{"formula": "the reaction Mo(PhEt)* → Mo* + PhEt* on Mo(110) precovered with 8.0 O per nm²", "case": "1.12 nm² cell, PhEt: ethylbenzene", "xc": "harmonic transition-state theory on rev-vdW-DF2", "remark": "this method missed its lab check on clean surfaces' barriers; the layer rearranges into a higher form than its reference, and a lower one may exist; only an estimate, as no saddle converged", "log10 of the site-normalized backward rate constant in s⁻¹ at unit coverages, 300 °C": -1.2}